Simulation summary

Bi3TiHfCu (No. 25), in the CuHfTiSb3 lattice by LDA → DOS near EF (about ±0.2 eV) 0.648 states/eV per atom
cubic GaMo4S8 by PBE (remark: doubtful) → DOS near EF (about ±0.4 eV) 0.370 states/eV per atom